DFT results

We ran DFT-PBE on the (010) facet of PdSn (Pnma, #62) (film 8.0 angstroms in thickness) and found that its surface energy σ is 0.98 J/m2.